Calculated properties

(V_O + H) complex near the interface of a Hf₀.₅Zr₀.₅O₂/SiO₂ stack on a Si(001) substrate, 0.1 Å into the amorphous SiO2 from interface 2, the first interface of SiO2 with Hf0.5Zr0.5O2 | r²SCAN (remark: one site in one model; the passivant doesn't stay bonded at the defect; its depth differs with its charge; not checked against measurements) | binding energy of H relative to a free H atom (positive if bound), charge state +2 before and after binding 1.08 eV
amorphous In-Ga-O with In:Ga = 2:1, O atom (neighbours Ga at 1.91 Å (which has 5 O), In at 2.06 Å (6 O), In at 2.14 Å (6 O)), no defects, quench #7, broadening = 1 eV, energy calibrated to expt. ZnO peak | r2SCAN with half a core hole (remark: not checked against measurements; a learned potential made the glass) | O K-edge absorption cross section at the 1st of 3 peaks 1.00 Mb | peak absorption cross section at the oxygen K edge (2nd peak out of 3) 0.90 Mb | O K-edge absorption cross section at the 3rd of 3 peaks 0.93 Mb
Ge on Ga's site with added H near the interface of Al2O3 on cation-terminated In0.5Ga0.5As(001), 3.6 Å below interface 1 on the In₀.₅Ga₀.₅As side, top Al₂O₃/cation-terminated In₀.₅Ga₀.₅As(001) interface | r²SCAN (remark: one site in one model; the passivant doesn't stay bonded at the defect; includes a wider rearrangement of the stack; not checked against measurements) | passivation energy referenced to molecular H₂ (negative = exothermic, E_F at mid-gap of In₀.₅Ga₀.₅As) 0.71 eV
α-cristobalite SiO2(101) with 4.9 single silanols per nm², surface O atom (bonded to Si, and to Hf of the adsorbate; 0.3 Å below the adsorbate-free surface's top heavy atom) beside the adsorbed product of the step O-Hf(NEt2)3* + H → O-Hf(NEt2)2* + HNEt2 (earlier: Hf(NEt2)4 binds at O-H and loses NEt2 as HNEt2), coverage 0.61 per nm² | r2SCAN ΔSCF on r2SCAN+rVV10 geometries (remark: its lab check passed, but had no case like this; the product may have lower forms) | E_B(O 1s) (adsorbate-free surface E_vac = 0, calibrated to one experimental line) 536.34 eV | O 1s binding energy shift relative to the substrate peak -1.63 eV | initial-state component of the O 1s binding energy shift with respect to the substrate line -0.90 eV | final-state relaxation term in BE(O 1s) − BE(substrate O 1s) -0.73 eV
amorphous Ga-Zn-O with Ga:Zn = 5:1, Zn atom (bonded to 4 O; 3.19 Å from the defect) at interstitial H (charge -1; as a hydroxyl; nearest metals Ga at 2.5 Å, Ga at 2.8 Å, Ga at 2.8 Å, Ga at 2.8 Å and Zn at 3.2 Å) | r²SCAN (remark: not checked against measurements; a learned potential made the glass; metals trap two of the electrons; without the cell's charged background, about 0.2 eV higher per unit of positive charge; with the core hole its sign may differ) | Zn 1s XPS binding energy shift (initial-state approximation) referenced to the mean of all Zn sites in the defect-free film 0.53 eV | change in the atom's initial-state Zn 1s binding energy on introducing the defect 0.18 eV
a shorted capacitor of wurtzite Al0.67Sc0.33N (0001) between W(110) electrodes, 8 cation planes thick, ordered alloy with zigzag chains of the rarer cation, bcc W strained to fit the film, abrupt single-domain model, with 2/3 N added for each outermost cation at its top interface | LDA on r2SCAN+rVV10 geometries (remark: not checked against measurements; an electrode reconstructed; such voltages were far off in lab checks, mostly with the wrong sign) | built-in bias V_bi (TE minus BE electron barrier, D = 0) 0.70 V
Rh(acac)(CO) adsorbed on Rh(100), acac: acetylacetonate | r2SCAN+rVV10//rev-vdW-DF2 (remark: the same calculation in rev-vdW-DF2 missed its lab check) | formation energy taking Rh(s), CH₄(g), H₂O(g) and H₂(g) as the reference states 5.30 eV
HF₂⁻ attack on an InF₂(H₂O)-OIn(OH)₂(H₂O) cluster representing In₂O₃ with In–O bond rupture in aqueous medium, with 3 extra explicit water molecules and 1 M etchant, route where the new group first attaches to the metal | LC-ωPBE-D3(BJ)/SMD//B3LYP-D4 (remark: this method missed its lab check; the metal has fewer neighbors than in many solids, so may react far more easily than its film; the metal may hold too few waters; ωB97M-V's barriers on metals are below measured ones; forms with a further bridge, which can be much lower, were left out) | log10 of the reaction rate per bond in 1/s from the Eyring equation at 25 °C with 1 M etchant 4.4
anatase-type TiO₂ with a clean exposed (101) plane, ordered monolayer of the alcohol C10H5F17O (R-OH → RO* + H*, R = 1H,1H,2H,2H-perfluorodecyl, H* on a surface anion), molecular coverage 2.07 nm⁻², 2 per periodic cell | rev-vdW-DF2 (remark: this kind of calculation missed its lab check; such tilts were far too large) | average cant angle of the tails, measured from the surface normal 60.5 °
CH₃CH₂CH₂CH₃(a) → CH₃CH₂CH₂CH₂(a) + H(a) on CoSi₂(110)-Co/Si | harmonic transition-state theory on rev-vdW-DF2 (remark: this method missed its lab check on barriers) | log10 k_fwd (s⁻¹) at 200 °C 2.4 | log10 k_fwd (s⁻¹) at 300 °C 4.1 | log10 k_fwd (s⁻¹) at 400 °C 5.2 | base-10 logarithm of the per-site reverse rate constant in s⁻¹ at 300 °C and unit coverages 5.0 | base-10 logarithm of the reactive sticking coefficient at 300 °C -7.9
Si0.5Ge0.5(100)-(2×1), with one H on each dimer atom, etch step (*Ge)(*Si)(*SiH)GeF + HF(g) + H2O(g) → (*Si)(*SiH)GeF2 + *GeH + H2O(g) (HF breaking the Ge-Ge back bond, with H2O as the proton's relay), at the Ge that starts bonded to F at 1.77, Si at 2.40, Si at 2.47 and Ge at 2.44 Å, whose 2.44 Å bond breaks, 1.22 nm² cell | RPBE//r2SCAN+rVV10 (remark: r2SCAN+rVV10 missed its lab check on barriers; one random arrangement of the alloy) | reaction barrier measured from the adsorbed initial state 1.81 eV | barrier height relative to the separated reactants 1.37 eV | energy barrier for the back reaction from the adsorbed product complex 0.83 eV
monoclinic HfO2 (P21/c), Ba on Hf's site next to Ta on Hf's site, charge 0, spin 1/2, about C1 symmetry, nucleus: Ba with 8 O at 2.41 to 3.28 Å, part of the defect, 4.42 Å from the atom with the most spin | PBEsol on HSE06 geometries (remark: this charge is never the stable one; the isotropic part lacks core polarization) | isotropic ¹³⁷Ba hyperfine coupling a 77.9 MHz | anisotropic ¹³⁷Ba hyperfine parameter b (A∥ = a + 2b) 33.5 MHz
gas-phase reaction Ga(OAc)3 → Ga(OAc)2 + OAc | a collision-limit estimate on ωB97M-V//PBE0-D3(BJ) (remark: not checked against measurements) | upper-limit estimate of log10(k_∞ / s⁻¹) at T = 200 °C -29.3 | upper-limit estimate of log10(k_∞ / s⁻¹) at T = 300 °C -20.6 | upper-limit estimate of log10(k_∞ / s⁻¹) at T = 400 °C -14.4
amorphous In-Zn-O with In:Zn = 1:1, O atom (bonded to 3 In and 1 Zn at 1.99 to 2.22 Å), non-defective cell, melt-quench realization 7 | LAK on r2SCAN geometries (remark: such values missed their lab check; a learned potential made the glass) | ¹⁷O QCC (C_Q) -1.91 MHz
interstitial O at the (11-21)[1-100] symmetric tilt grain boundary in hcp Ti, one O atom per 0.25 nm² of boundary, pulled along its normal at 0 K with the lateral lattice held, 36-site bicrystal 5.1 Å across at its narrowest with boundaries 13 Å apart | GGA-PBEsol (remark: not checked against measurements; a lower structure of the boundary may exist; the cell's two boundaries interact; the boundary hardly binds this guest, so it's unlikely to reach this coverage; a rearranged structure's, as its atoms slid first; usually a few % past an instability) | σ_ideal (peak normal tensile stress) 18.3 GPa
otherwise clean GaAs(001)-β2(2×4), reaction PH3(g) + Cl* → PH2* + HCl(g) (exchange with a surface group; the molecule's H atom bonds to the surface group's Cl atom, and the rest of the molecule stays on the surface) at a surface Ga atom at the trench's edge, a neighbouring As bears H, 2.55 nm² cell | ωB97M-V//r2SCAN+rVV10 (remark: not checked against measurements) | adsorption energy before reaction (negative if bound) -0.95 eV | energy of the separated products relative to the separated reactants 1.36 eV | reaction energy from separated reactants to separated products, best site found 0.66 eV | ΔE_rxn from the separated reactants to the adsorbed products, prior to desorption 0.78 eV | desorption energy of the gaseous product 0.58 eV
amorphous mixed oxide of indium, gallium and zinc in the atomic proportions 2:3:1, In atom (bonded to 6 O; to 5 O without the defect; 3.80 Å from the defect) at an O vacancy (charge +2; the missing O was bonded to 1 In, 1 Ga and 1 Zn; nearest metals Zn at 1.7 Å, Ga at 1.9 Å, In at 2.3 Å, Ga at 3.5 Å and Ga at 3.8 Å) | LAK on r2SCAN geometries (remark: such values missed their lab check, which had only other elements; a learned potential made the glass) | ¹¹⁵In quadrupolar coupling constant C_Q -145 MHz
amorphous mixed oxide of indium, gallium and zinc in the atomic proportions 3:2:1, O atom (bonded to 4 In and 1 Zn; 3.05 Å from the defect) at an O vacancy holding one H (charge -1; as H on metal; the missing O was bonded to 2 In, 1 Ga and 1 Zn; nearest metals Zn at 1.8 Å, Ga at 2.0 Å, In at 2.2 Å, In at 2.6 Å and In at 3.3 Å) | HSE06 on r2SCAN geometries (remark: such values missed their lab check; a learned potential made the glass; it may ionize in a larger cell; metals trap two of the electrons, and in HSE06 such forms are almost never as stable as charge +1; includes a lasting rearrangement of the glass) | ¹⁷O QCC (C_Q) -2.20 MHz
gaseous ScCl2(NCO), name: dichloro(isocyanato)scandium | binary-encounter-Bethe (BEB) theory on G0W0 levels//ωB97X-D3(BJ) (remark: not checked against measurements) | Maxwellian EII rate coefficient at kT_e = 2 eV 2.3e-16 m³/s | Maxwellian EII rate coefficient at kT_e = 3 eV 2.4e-15 m³/s | Maxwellian EII rate coefficient at kT_e = 5 eV 1.8e-14 m³/s | Maxwellian EII rate coefficient at kT_e = 10 eV 9.8e-14 m³/s
thermally activated (plasma-free) ALD of RuAl on RuAl(110) exposing both Al and Ru, half-cycles in the order RuH₂(PF₃)₄, AlH(CH₃)₂, doses: 10 Pa for 2 s then 100 Pa for 10 s, with 5 s purges | a mean-field microkinetic model on optB88-vdW//rev-vdW-DF2 (worse than guessing on published processes) (remark: this model missed its lab check; growth from the precursor alone may be false; no growth of RuAl, with solid C favoured; that may be false, as this functional puts deposition too far uphill; the precursor alone deposits more if its residues can form a compound; not yet steady) | net growth per cycle of aluminum at a deposition temperature of 100 °C 0.00 atoms/nm² | net growth per cycle of ruthenium at a deposition temperature of 100 °C 0.00 atoms/nm² | net growth per cycle of aluminum at a deposition temperature of 200 °C 0.020 atoms/nm² | net growth per cycle of ruthenium at a deposition temperature of 200 °C 0.00 atoms/nm²
alpha-Al₂O₃ (R3̄c, rhombohedral), gold dopant on an aluminum site, charge 0, spin 1, about C3 symmetry, nucleus: O with 3 Al at 1.82 to 1.95 Å and 1 Au at 2.06 Å, 2.06 Å from the atom with the most spin, mean of 3 alike | r2SCAN on HSE06 geometries (remark: in a test radical the isotropic part was over 25% off the all-electron value) | isotropic ¹⁷O hyperfine constant A_iso -36.7 MHz | ¹⁷O anisotropic HFCC A_aniso (A∥ = A_iso + 2A_aniso) -14.5 MHz
reaction Ir(acac)(CO)2* → Ir(acac)(CO)* + CO* on Ir(211) precovered with 7.7 CO per nm², 1.82 nm² cell, acac: acetylacetonate | rev-vdW-DF2 (remark: this method missed its lab check on clean surfaces' barriers) | apparent activation energy relative to the gas-phase reactant -1.92 eV | transition-state destabilization relative to the clean surface, both energies referenced to the gas (positive = less stable) 2.42 eV
ZnSe, phosphorus dopant on a zinc site, charge state +1, free-carrier scattering neglected, defect concentration 1 × 10²⁰ cm⁻³ | HSE06 (partly with r2SCAN force constants) + T-matrix and Boltzmann transport (remark: the same calculation in r2SCAN missed its lab check on dopants that give free carriers; the defect's scattering is probably a little low; from a small supercell, whose images affect the defect strongly; rough, as an atom is too loosely held to be harmonic) | lattice thermal conductivity reduction at 300 K 60 % | defect-induced thermal resistivity at 300 K 85 m K/kW
amorphous mixed oxide of indium, gallium and zinc in the atomic proportions 1:3:6, Zn atom (bonded to 4 O at 1.93 to 2.00 Å), non-defective cell, melt-quench realization 7 | r2SCAN with semicore states (remark: such values missed their lab check; a learned potential made the glass) | ⁶⁷Zn quadrupole coupling C_Q (eQV_zz/h) -14.5 MHz
otherwise H-covered Si(001)-2×1, band of the rock of SiH3 bonded to Si (2 modes per cell) at the reacting site after the step Si2H6(g) → SiH3* + SiH3* (at the two atoms of one dimer (bare Si and bare C)), 2.4 nm² cell | rev-vdW-DF2 (remark: not checked against measurements; the product may have lower forms) | I_IR per cell (E ⊥ surface) 0.0 km/mol
outward diffusion of N at the Si-terminated C49-TiSi₂(021) surface, axes a < c < b, the most weakly bound atom of an adsorbed layer of 9.8 N atoms/nm² (8 per cell), with the others left on the surface, from its most stable site up to 2.37 Å deep to that on the surface | r2SCAN+rVV10 on rescaled rev-vdW-DF2 geometries (remark: not checked against measurements; the real surface would probably be partly covered by its own adatoms; the layer reconstructs the surface, and other reconstructions may be lower; a whole plane shifted sideways, so it may depend on the slab's size; a lower route may have been missed; the highest saddle may be that of a move along the surface) | energy barrier for the entire pathway, neglecting zero-point vibrational energy 0.71 eV
CH₃I adsorbed on Al/Cu-terminated η2-CuAl (001) (b < c < a axis convention) | optB88-vdW//rev-vdW-DF2 (remark: the same calculation in rev-vdW-DF2 missed its lab check on binding energies) | Gibbs free energy change on adsorption (harmonic) at 200 °C and 10 Pa 0.43 eV | Gibbs free energy change on adsorption (harmonic) at 300 °C and 10 Pa 0.65 eV | Gibbs free energy change on adsorption (harmonic) at 400 °C and 10 Pa 0.85 eV
surface reaction of adsorbed MoO₂Br₂ with adsorbed H, giving adsorbed MoO₂Br and HBr, on Si-terminated tetragonal MoSi₂(112) carrying 7.3 pre-adsorbed H per nm², periodic surface cell of 1.24 square nanometres | optB88-vdW//rev-vdW-DF2 (remark: the same calculation in rev-vdW-DF2 missed its lab check on clean surfaces' barriers; the surface itself rearranges; the layer rearranges into a higher form than its reference, and a lower one may exist; the clean surface's value is doubtful) | transition-state destabilization relative to the clean surface, both energies referenced to the gas (positive = less stable) 0.55 eV
ordered Hf₀.₅Zr₀.₅O₂ (Pc, monoclinic), complex of a fluorine dopant on an oxygen site and a titanium dopant on a hafnium site, polar orthorhombic phase, Hf and Zr in alternate (001) planes, charge +2, spin 1/2, on the O site with 1 Hf and 2 Zr at a mean 2.11 Å, about C1 symmetry, nucleus: Hf with 7 O at 2.11 to 2.22 Å, 2.16 Å from the atom with the most spin | HSE (remark: hardly checked against measurements for such a metal; the isotropic part lacks core polarization) | isotropic component of the ¹⁷⁷Hf hyperfine tensor -15.1 MHz | dipolar ¹⁷⁷Hf hyperfine coupling constant T (A∥ = a_iso + 2T) -0.52 MHz
bare InP (110) surface, reaction In(CH3)3(g) → In(CH3)2* + CH3* (dissociative adsorption; In(CH3)2 goes to the P atom and CH3 to the In atom) at two bonded surface atoms (bare In and bare P), computational cell spanning 1.47 nm^2 | RPBE//r2SCAN+rVV10 (remark: not checked against measurements; other bonds change too) | reaction energy relative to the separated reactants -0.38 eV
Σ3 (111)[11̄0] symmetric tilt grain boundary of CsCl-structured NiAl with substitutional W on Al sites, solute concentration per unit boundary area: 7.04 nm⁻² | r2SCAN + Landauer transport (remark: this method missed its lab check on pure metals' clean boundaries; may not be converged) | impurity-induced excess boundary resistance (resistance × area) 0.788 fΩ m² | specific resistance (resistance × area) 1.49 fΩ m² | 1 − T̄ (T̄ = mean electron transmission probability) 61.6 % | Landauer–Büttiker conductance per unit area 0.4143 ×10¹⁵ S/m²
AlN, complex of a sulfur dopant on a nitrogen site and a zirconium dopant on an aluminum site, charge +1, spin 1/2, about Cs symmetry, nucleus: Al with 3 N at 1.85 to 1.86 Å and 1 S at 2.20 Å, 3.83 Å from the atom with the most spin | PBEsol on HSE06 geometries | ²⁷Al nuclear quadrupole coupling constant (NQCC) 11.1 MHz | spin density integrated over the atom's Voronoi cell 0.019 electrons